Simulation summary

BaHfSe3(001) slab (No. 63), 10.4 Å film | r2SCAN+SOC (remark: doubtful: it includes the strain energy of another functional's geometry) | surface energy 0.39 J/m2